{"compound": "Ag3BiI6", "space_group": "P312, No. 149", "method": "HSE06", "enthalpy of formation [eV/atom]": -0.42}